First-principles data

We ran HSE06 on Rh(Hf) in hafnium oxide (space group Pca21, No. 29) and found that its zero-phonon line energy E_ZPL for capture of a hole by the defect with charge -2 is 3.66 eV, its dFC (hole capture, initial charge state -2) is 1.38 eV, its average vibrational quantum for hole capture by a center of charge -2 is 53 meV, its S (Huang–Rhys, lower bound) for h⁺ capture at q = -2 is 26.0, its classical activation barrier to radiationless hole capture at a centre of charge -2 is 0.95 eV and its luminescence band maximum for radiative capture of a hole by the defect with charge -2 is 2.29 eV.

When Na(Al) in ordered AlSb0.75As0.25 (space group P-43m, No. 215) (ordered alloy) is calculated with DD-RSH-CAM, the 0–0 transition energy for electron capture starting from charge state -1 is 0.77 eV, the reorganisation energy λ for electron capture by a centre of charge -1 is 0.24 eV, the mean energy of the phonons coupled to electron capture by a center of charge -1 is 23 meV, the lower bound to the Huang-Rhys S factor for electron capture at a centre in charge state -1 is 10.3, the classical electron capture barrier for charge state -1 is 0.30 eV and the peak emission energy Eem for electron capture at charge -1 (if radiative) is 0.53 eV.

We ran HSE06 on Nb(Zn) in ordered ZnSe0.25S0.75 (space group P-43m, No. 215) (ordered alloy) and found that its 0–0 transition energy for electron capture starting from charge state +2 is 2.36 eV, its reorganisation energy λ for electron capture by a centre of charge +2 is 0.35 eV, its mean energy of the phonons coupled to electron capture by a center of charge +2 is 35 meV, its lower bound to the Huang-Rhys S factor for electron capture at a centre in charge state +2 is 10.0, its classical electron capture barrier for charge state +2 is 2.88 eV and its peak emission energy Eem for electron capture at charge +2 (if radiative) is 2.01 eV.

We ran DD-RSH-CAM on W(Al) in ordered In0.5Al0.5P (space group P-4m2, No. 115) and found that its zero-phonon line energy E_ZPL for capture of a hole by the defect with charge 0 is 1.38 eV, its dFC (hole capture, initial charge state 0) is 0.11 eV, its luminescence band maximum for radiative capture of a hole by the defect with charge 0 is 1.26 eV and its spectral width of the emission at T = 300 K (h⁺ capture, initial q = 0) is 0.18 eV.

We ran r2SCAN+rVV10 with HSE06 band edges on substitutional vanadium on the Mg site in ordered Mg0.5Zn0.5Se (space group P-4m2, No. 115) (ordered alloy) (remark: this method missed its lab check on levels) and found that its zero-phonon line energy E_ZPL for capture of a hole by the defect with charge 0 is 1.79 eV, its dFC (hole capture, initial charge state 0) is 0.47 eV, its average vibrational quantum for hole capture by a center of charge 0 is 23 meV, its S (Huang–Rhys, lower bound) for h⁺ capture at q = 0 is 20.1, its classical activation barrier to radiationless hole capture at a centre of charge 0 is 0.94 eV and its spectral width of the emission at T = 300 K (h⁺ capture, initial q = 0) is 0.38 eV.

When Ir(Pb) in tetragonal lead titanate (space group P4mm, No. 99) is calculated with DD-RSH-CAM, the 0–0 transition energy for electron capture starting from charge state 0 is 2.06 eV, the reorganisation energy λ for electron capture by a centre of charge 0 is 0.97 eV, the mean energy of the phonons coupled to electron capture by a center of charge 0 is 67 meV, the lower bound to the Huang-Rhys S factor for electron capture at a centre in charge state 0 is 14.6, the classical electron capture barrier for charge state 0 is 0.30 eV and the peak emission energy Eem for electron capture at charge 0 (if radiative) is 1.09 eV.

When Ni(i) in Al7BN8 (space group Cm, No. 8) (ordered alloy) is calculated with DD-RSH-CAM (remark: a lower state may be missing; this method missed its lab check on levels), the zero-phonon line energy E_ZPL for capture of a hole by the defect with charge 0 is 3.83 eV, the dFC (hole capture, initial charge state 0) is 0.84 eV, the average vibrational quantum for hole capture by a center of charge 0 is 89 meV, the S (Huang–Rhys, lower bound) for h⁺ capture at q = 0 is 9.5, the classical activation barrier to radiationless hole capture at a centre of charge 0 is 2.64 eV and the luminescence band maximum for radiative capture of a hole by the defect with charge 0 is 2.98 eV.

We ran r2SCAN+rVV10 with HSE06 band edges on P(Al) in ordered Ga0.5Al0.5Sb (space group P-4m2, No. 115) (ordered alloy) and found that its zero-phonon line energy E_ZPL for capture of a hole by the defect with charge 0 is 0.72 eV, its dFC (hole capture, initial charge state 0) is 0.08 eV and its spectral width of the emission at T = 300 K (h⁺ capture, initial q = 0) is 0.15 eV.